Computed values

IrCo5Ni4 (P3m1) was studied in PET-OMat-S (machine-learned potential), where its ΔEf equals 0.04 eV/atom.
Within r2SCAN meta-GGA, neutral V_Ra in RaSrBr4 (R-3m) (24 atoms per supercell) (remark: doubtful: the moment doesn't fit the electron count, so bands are partly filled on this k-mesh) is found to have a calculated largest gap near EF of 4.756 eV and a calculated ε(lowest unoccupied) − ε(highest occupied) of 0.000 eV.
Within vdW-DF3-opt2, Li2PbGeCl6 (R3) is found to have a cell volume per atom of 23.4 Å³ per atom.
Within rVV10, NbMo3S8 (Cm) is found to have a cell volume per atom of 18.7 Å³ per atom.
Within HSE06 hybrid DFT, Nb2Ta2VAl (C2/m) (remark: doubtful: it includes the strain energy of another functional's geometry) is found to have a ΔEf of -0.05 eV/atom.
Ta2TiFe3As3 (Amm2) was studied in PBEsol+DMFT, where its largest long-lived d-shell local moment in the paramagnetic state equals 0.548 μB, its largest unscreened (instantaneous) d-shell local moment equals 1.800 μB and its QP mass enhancement equals 1.705.
Within HSE06 hybrid DFT, a slab cut parallel to the (110) plane of LiCaCoH6 (approximately 9 Å thick) is found to have a CBM depth below vacuum of 2.22 eV.
A neutral C interstitial in Y2PdAg (P4/mmm) (32-atom cell) was studied in HSE06 hybrid DFT, where its density of electronic states g(E) within roughly 0.4 eV on either side of the Fermi level equals 0.552 states/eV per atom.